We ran PBEsol on RbTaO₃ in Cmmm and found that its bulk modulus is 145 GPa.
When dhcp Pd is calculated with PET-OMAD-S (machine-learned potential), the bulk modulus is 198 GPa. In the lab, Pd (phase not stated) shows a bulk modulus of 192.4 GPa (single crystal, 180 K, from cubic single-crystal elastic constants).
When Zr8In in I4/mmm is calculated with PET-OMat-S (machine-learned potential), the bulk modulus is 85 GPa.
When Cs2AuBr in R-3m is calculated with PBEsol, the bulk modulus is 11 GPa.
When Bi₃SbP₄S₄ in P1 is calculated with PET-MAD-S 1.6+D3(BJ) (machine-learned potential), the bulk modulus is 18 GPa.
When ordered Rb₁.₅K₀.₅S in P4̄m2 is calculated with PET-MAD-S 1.6 (machine-learned potential), the bulk modulus is 18 GPa.
When AuCu₅Sn₂ in Amm2 is calculated with MACE-MPA-0 (machine-learned potential), the bulk modulus is 99 GPa.
When Cd₂Si₂As₃N in C2 is calculated with PET-OMat-S (machine-learned potential), the bulk modulus is 70 GPa.